Computed values

formula, symmetry, system, functional, remark, top optical phonon [cm⁻¹]
tetragonal ordered Mg₀.₂Cd₀.₄Hg₀.₄Se, I4̄m2, -1.2% [110] uniaxial strain, HSE06, without LO-TO splitting, 297